When Mg$_{2}$HgZnS$_{4}$ (P3m1, No. 156) is calculated with r²SCAN, the hole mass (harmonic mean over directions) is 0.507 m_e.

When ZrNb$_{2}$WN$_{4}$(11-20) (P3m1, No. 156) (7.4 Å film) is calculated with PET-OMAD-S (machine-learned potential), the surface energy is 2.24 J/m².

We ran r2SCAN+D3(BJ) on a sheet of Ca2PbBr6 (C2/m) (1 layer) and found that its mean electron effective mass is 0.71 electron masses.

When La$_{2}$IrRhB$_{2}$N$_{2}$ (P-4m2, No. 115) is calculated with GGA-PBEsol, the elastic constant C33 is 328.5 GPa, the elastic constant C44 is 70.46 GPa, the Poisson's ratio (Hill average) is 0.320, the longitudinal speed of sound in a polycrystal is 5.601 km/s, the transverse speed of sound in a polycrystal is 2.881 km/s and the elastic Debye temperature is 400.3 K.